corundum (Al<sub>2</sub>O<sub>3</sub>), complex formed by Hf substituting for Al and H in an interstitial position, charge +1, spin 1/2, about C1 symmetry, nucleus: O with 4 Al at 1.88 to 2.00 Å and 1 H at 2.03 Å, 2.03 Å from the atom with the most spin, mean of 2 alike by PBEsol on HSE06 geometries (remark: this charge is never the stable one) → isotropic ¹⁷O hyperfine constant A<sub>iso</sub> -19.8 MHz, ¹⁷O dipolar hyperfine coupling T (A∥ = a<sub>iso</sub> + 2T) -8.95 MHz, quadrupolar coupling constant χ of oxygen-17 1.86 MHz, integrated spin magnetization in the atom's Voronoi volume 0.051 electrons
monoclinic HfO<sub>2</sub> (space group P2<sub>1</sub>/c), Rh in an interstitial position, charge 0, spin 1/2, about C1 symmetry, nucleus: O with 3 Hf at 2.09 to 2.15 Å and 1 Rh at 2.17 Å, 2.17 Å from the atom with the most spin by PBEsol on HSE06 geometries (remark: this charge is never the stable one) → isotropic ¹⁷O hyperfine constant A<sub>iso</sub> -27.8 MHz, ¹⁷O dipolar hyperfine coupling T (A∥ = a<sub>iso</sub> + 2T) -9.66 MHz, quadrupolar coupling constant χ of oxygen-17 -2.86 MHz, integrated spin magnetization in the atom's Voronoi volume 0.062 electrons
ordered Hf<sub>0.5</sub>Zr<sub>0.5</sub>O<sub>2</sub> (space group Pc), complex formed by F substituting for O and Si substituting for Hf, polar orthorhombic phase, Hf and Zr in alternate (001) planes, charge 0, spin 1/2, on the O site with 2 Hf and 1 Zr at a mean 2.11 Å, about C1 symmetry, nucleus: O with 1 Si at 1.72 Å, 2 Zr at 2.28 to 2.30 Å and 1 Hf at 2.34 Å, 1.72 Å from the atom with the most spin by PBEsol on HSE06 geometries (remark: this charge is never the stable one) → isotropic ¹⁷O hyperfine constant A<sub>iso</sub> -60.4 MHz, ¹⁷O dipolar hyperfine coupling T (A∥ = a<sub>iso</sub> + 2T) -7.19 MHz, quadrupolar coupling constant χ of oxygen-17 -2.76 MHz, integrated spin magnetization in the atom's Voronoi volume 0.052 electrons